Compound; System; Theory; Remark; ZPE-uncorrected reaction energy (electronic energies only) [eV]; ΔrG at 200 °C, pi = 1 bar for every gas [eV]; ΔrG at 300 °C, pi = 1 bar for every gas [eV]; ΔrG at 400 °C, pi = 1 bar for every gas [eV]
reaction Ru(hfac)2(CO)2(g) + 8 chd(g) → Ru(s) + 9 C6H6(g) + 6 CO(g) + 12 HF(g); chd: 1,3-cyclohexadiene, hfac: hexafluoroacetylacetonate; RPBE//rev-vdW-DF2; this method missed its lab check, putting depositions too far uphill; -5.52; -19.20; -21.82; -24.43
reaction Co(CH2CHCH2)(CO)3(g) + 4 SiH3Cl(g) → CoSi2(s) + 2 SiCl2(g) + 3/2 C2H2(g) + 3 CO(g) + 7 H2(g); -; RPBE//rev-vdW-DF2; this method missed its lab check, putting depositions too far uphill; 6.65; 0.69; -0.39; -1.48
net reaction WCl₆(gas) + 6 Zn(C₂H₅)₂(gas) → W(solid) + 6 Zn(C₂H₅)Cl(gas) + 6 C₂H₄(gas) + 3 H₂(gas); -; r2SCAN+rVV10//rev-vdW-DF2; this method missed its lab check, putting depositions too far uphill; 0.73; -5.52; -6.64; -7.75
reaction Co(iPr-amd)2(g) + Si2H6(g) → Co(s) + 2 SiH3N(C(CH3)(NCH(CH3)2))(CH(CH3)2)(g); iPr-amd: N,N'-diisopropylacetamidinate; r2SCAN+rVV10//rev-vdW-DF2; this method missed its lab check, putting depositions too far uphill; -1.91; -1.88; -1.88; -1.89
the reaction Ni(CH2CHCH2)2(g) + 12 H2O(g) → Ni(s) + 6 CO2(g) + 17 H2(g); -; RPBE//rev-vdW-DF2; this method missed its lab check, putting depositions too far uphill; 4.36; -3.50; -4.53; -5.60
the reaction Cu(hfac)(cod)(g) + 3/8 Si2H6(g) → Cu(s) + 3/4 SiH3OC(CF3)(CHC(CF3)(O))(g) + 5/8 cyclo[CH2CHCHCH2CHCHCHCH](g) + 3/8 cyclo[CHCHCHCHCHCHCHCH](g) + 3/8 C2H4(g) + 1/2 CO(g) + 3/2 HF(g); cod: 1,5-cyclooctadiene, hfac: hexafluoroacetylacetonate; r2SCAN+rVV10//rev-vdW-DF2; this method missed its lab check, putting depositions too far uphill; 1.58; -0.79; -1.24; -1.69